The reaction C5H13O3Si* + H* → C5H14O3Si at a full inhibitor layer of trimethoxy(propyl)silane (bound by Si(nPr)(OMe)3 + H* → SiC5H13O2* + CH4O; 2.5 per nm²) on amorphous HfO2 with 6.7 OH per 100 Å² of surface (1.19 nm² supercell) was studied in transition-state theory on r2SCAN+rVV10 (remark: this method missed its lab check on layers' densities and losses; one patch of a glass that a learned potential made), where its Arrhenius activation energy for product desorption into the gas phase at 250 °C equals 1.05 eV, its log₁₀ of the Arrhenius prefactor for desorption of the gaseous reaction product, in s⁻¹, at 250 °C equals 20.0 and its base-10 logarithm of the product desorption rate constant in s⁻¹ at 250 °C equals 9.9.

Within transition-state theory on ωB97M-V//r2SCAN+rVV10, the reaction NH2* + OctPO3H2 → C8H18O3P* + NH3 (OctPO3H2 = octylphosphonic acid) on amorphous Si3N4 with 4.3 NH2 and 4.3 NH per nm² (2.33 nm² cell, gas at 10 Pa) (remark: not checked against measurements; its edge-sharing tetrahedra may be unusually reactive; one patch of a glass that a learned potential made; other bonds change too; the slab has a lower form; with estimated vibrations) is found to have an Arrhenius activation energy for product desorption into the gas phase at 250 °C of 0.69 eV and a base-10 logarithm of the product desorption rate constant in s⁻¹ at 250 °C of 9.7.